First-principles data

Task: estimate the HISS result for Ba8AuAg3 (space group R-3m).
Answer: density of states within about 0.4 eV of the Fermi level 0.887 states/eV per atom